Calculations on the UAl3Si (010) surface (space group Cmmm) with PBE yield a PBE adsorption energy E_ads of Cl of -1.68 eV, a PBE E_ads(OH) of -1.39 eV and a PBE adsorption energy difference (Cl minus OH) of -0.28 eV.